Calculated properties

Formula & Space group & Method & Result \\
\hline
Zr6NbAl5 & P2/m & r²SCAN & V_zz(Nb) 8.24 ×10²¹ V/m²; electric field gradient asymmetry η at the niobium nucleus 0.23; magnitude of C_Q(Nb) 63.7 MHz; highest nuclear quadrupole resonance frequency of niobium 10.6 MHz \\
Cs3AcSb2O6 & P-3m1 & r2SCAN+rVV10 & V_zz(O) 7.46 ×10²¹ V/m²; electric field gradient asymmetry η at the oxygen nucleus 0.10; magnitude of C_Q(O) 4.61 MHz; highest nuclear quadrupole resonance frequency of oxygen 1.38 MHz \\
CaCo2GeP & I4mm & r²SCAN & V_zz(P) 4.76 ×10²¹ V/m²; electric field gradient asymmetry η at the phosphorus nucleus 0.06 \\
LaIr6Si4 & P-6m2 & r²SCAN & V_zz(La) -8.99 ×10²¹ V/m²; electric field gradient asymmetry η at the lanthanum nucleus 0.00; magnitude of C_Q(La) 44.8 MHz; highest nuclear quadrupole resonance frequency of lanthanum 9.60 MHz \\
La2Pt3ZnGe4 & P-4m2 & r²SCAN & V_zz(La) 4.67 ×10²¹ V/m²; electric field gradient asymmetry η at the lanthanum nucleus 0.67; magnitude of C_Q(La) 23.3 MHz; highest nuclear quadrupole resonance frequency of lanthanum 4.74 MHz; V_zz(Zn) -3.27 ×10²¹ V/m²; electric field gradient asymmetry η at the zinc nucleus 0.00 \\
Ca2CrN2 & C2/m & r²SCAN & V_zz(Cr) 11.6 ×10²¹ V/m²; electric field gradient asymmetry η at the chromium nucleus 0.52; magnitude of C_Q(Cr) 42.0 MHz; highest nuclear quadrupole resonance frequency of chromium 21.9 MHz \\
Sr3Cu2In3 & C2/m & r²SCAN & V_zz(Cu) 6.05 ×10²¹ V/m²; electric field gradient asymmetry η at the copper nucleus 0.47; magnitude of C_Q(Cu) 32.2 MHz; highest nuclear quadrupole resonance frequency of copper 16.7 MHz \\
Nb3IrN & Cmcm & r²SCAN & V_zz(N) 0.60 ×10²¹ V/m²; electric field gradient asymmetry η at the nitrogen nucleus 0.67; magnitude of C_Q(N) 0.296 MHz; highest nuclear quadrupole resonance frequency of nitrogen 0.271 MHz \\
C16H11F3O & P-1 & r2SCAN+rVV10 & V_zz(O) -16.7 ×10²¹ V/m²; electric field gradient asymmetry η at the oxygen nucleus 0.08; magnitude of C_Q(O) 10.3 MHz; highest nuclear quadrupole resonance frequency of oxygen 3.10 MHz \\
TlInGa2I8 & I-4m2 & r2SCAN+rVV10 & V_zz(Tl) -3.68 ×10²¹ V/m²; electric field gradient asymmetry η at the thallium nucleus 0.00; V_zz(In) -1.55 ×10²¹ V/m²; electric field gradient asymmetry η at the indium nucleus 0.00; magnitude of C_Q(In) 29.0 MHz; highest nuclear quadrupole resonance frequency of indium 4.84 MHz \\
Ti3Zn4 & P63/m & r²SCAN & V_zz(Ti) -1.39 ×10²¹ V/m²; electric field gradient asymmetry η at the titanium nucleus 0.00; magnitude of C_Q(Ti) 8.30 MHz; highest nuclear quadrupole resonance frequency of titanium 1.78 MHz \\
KH3Cl4 & R-3c & r²SCAN & V_zz(K) -0.89 ×10²¹ V/m²; electric field gradient asymmetry η at the potassium nucleus 0.00; magnitude of C_Q(K) 1.29 MHz; highest nuclear quadrupole resonance frequency of potassium 0.646 MHz; V_zz(H) 1.59 ×10²¹ V/m²; electric field gradient asymmetry η at the hydrogen nucleus 0.02 \\
Y5Rh2Te2 & Cmce & r2SCAN+rVV10 & V_zz(Rh) 5.10 ×10²¹ V/m²; electric field gradient asymmetry η at the rhodium nucleus 0.32; V_zz(Te) 5.66 ×10²¹ V/m²; electric field gradient asymmetry η at the tellurium nucleus 0.59 \\
MgAu4 & Imma & r²SCAN & V_zz(Mg) 0.87 ×10²¹ V/m²; electric field gradient asymmetry η at the magnesium nucleus 0.04; magnitude of C_Q(Mg) 4.20 MHz; highest nuclear quadrupole resonance frequency of magnesium 1.26 MHz \\
La2MgZn5 & Cmcm & r²SCAN & V_zz(Mg) 1.77 ×10²¹ V/m²; electric field gradient asymmetry η at the magnesium nucleus 0.51; magnitude of C_Q(Mg) 8.54 MHz; highest nuclear quadrupole resonance frequency of magnesium 2.45 MHz \\
CaY3Ga2 & Pmc21 & r²SCAN & V_zz(Ca) 0.40 ×10²¹ V/m²; electric field gradient asymmetry η at the calcium nucleus 0.67; magnitude of C_Q(Ca) 0.398 MHz; highest nuclear quadrupole resonance frequency of calcium 0.081 MHz \\
RhIrGe2 & Pmn21 & r²SCAN & V_zz(Rh) 7.45 ×10²¹ V/m²; electric field gradient asymmetry η at the rhodium nucleus 0.52 \\
C5H11CuN3O3 & P-1 & r2SCAN+rVV10 & V_zz(Cu) -5.69 ×10²¹ V/m²; electric field gradient asymmetry η at the copper nucleus 0.34; magnitude of C_Q(Cu) 30.2 MHz; highest nuclear quadrupole resonance frequency of copper 15.4 MHz \\
LiTl2RhCl6 & P-3m1 & r2SCAN+rVV10 & V_zz(Li) 0.043 ×10²¹ V/m²; electric field gradient asymmetry η at the lithium nucleus 0.00; magnitude of C_Q(Li) 0.042 MHz; highest nuclear quadrupole resonance frequency of lithium 0.021 MHz; V_zz(Tl) 3.39 ×10²¹ V/m²; electric field gradient asymmetry η at the thallium nucleus 0.00 \\
NbSeBr3 & P2/c & r2SCAN+rVV10 & V_zz(Nb) -12.7 ×10²¹ V/m²; electric field gradient asymmetry η at the niobium nucleus 0.19; magnitude of C_Q(Nb) 98.5 MHz; highest nuclear quadrupole resonance frequency of niobium 16.4 MHz; V_zz(Se) 39.2 ×10²¹ V/m²; electric field gradient asymmetry η at the selenium nucleus 0.21 \\
YMn2Pd9 & P4/mmm & r²SCAN & V_zz(Y) -0.68 ×10²¹ V/m²; electric field gradient asymmetry η at the yttrium nucleus 0.00; V_zz(Mn) -0.20 ×10²¹ V/m²; electric field gradient asymmetry η at the manganese nucleus 0.00; magnitude of C_Q(Mn) 1.56 MHz; highest nuclear quadrupole resonance frequency of manganese 0.469 MHz \\
Mn2Bi3 & R-3c & r²SCAN & V_zz(Mn) -1.73 ×10²¹ V/m²; electric field gradient asymmetry η at the manganese nucleus 0.00; magnitude of C_Q(Mn) 13.8 MHz; highest nuclear quadrupole resonance frequency of manganese 4.15 MHz; V_zz(Bi) 50.7 ×10²¹ V/m²; electric field gradient asymmetry η at the bismuth nucleus 0.52 \\
Sc8Co2Ru & C2/m & r²SCAN & V_zz(Co) -4.56 ×10²¹ V/m²; electric field gradient asymmetry η at the cobalt nucleus 1; magnitude of C_Q(Co) 46.3 MHz; highest nuclear quadrupole resonance frequency of cobalt 8.86 MHz; V_zz(Ru) -5.52 ×10²¹ V/m²; electric field gradient asymmetry η at the ruthenium nucleus 0.69 \\
LaMgInSn & Pmmm & r²SCAN & V_zz(Sn) 20.2 ×10²¹ V/m²; electric field gradient asymmetry η at the tin nucleus 0.53 \\